Simulation summary

1. •Si≡Si3 defect near the HfSiO4/Si(001) interface, 0.5 Å into the Si from interface 2, the lower (001) face of Si against HfSiO4, total charge 0, reaction: Si• + H2O → Si-OH + H: DFT-HSE06 (remark: one path at one site in one model; the released atom ends up bonded, not free; an end point may not be fully relaxed; not checked against measurements) final-state energy on the reaction path, measured from the unreacted neutral dangling bond and isolated H2O -0.19 eV
2. •Si≡O3 defect near the SiO2/Si(110) interface, 4.3 Å into the amorphous SiO2 from interface 2, total charge 0, reaction: Si• + H2O → Si-OH + H: HISS (remark: one path at one site in one model; an end point may not be fully relaxed; not checked against measurements) final-state energy on the reaction path, measured from the unreacted neutral dangling bond and isolated H2O -0.51 eV
3. a Ge dangling bond (backed by two Ge and one Si) near the interface of SiO2 on relaxed Si0.25Ge0.75(001), 0.5 Å into the Si0.25Ge0.75 from interface 2, total charge 0, reaction: Ge• + H2O → Ge-OH + H: HISS (remark: one path at one site in one model; the released atom ends up bonded, not free; an end point may not be fully relaxed; the path dips below its end; not checked against measurements) final-state energy on the reaction path, measured from the unreacted neutral dangling bond and isolated H2O 1.63 eV